First-principles data

| crystal | method | remark | electronic density of states near the Fermi level (within about 0.2 eV) [states/eV per atom] | spin polarization near E_F [%] |
|---|---|---|---|---|
| full-Heusler Co2FeAl | WC | doubtful | 0.268 | 64.63 |